When neutral V_Ru in MgRu2Sn2 (P4/mbm, No. 127) (30-atom cell) is calculated with r²SCAN, the electronic density of states near the Fermi level (within about 0.4 eV) is 0.364 states/eV per atom.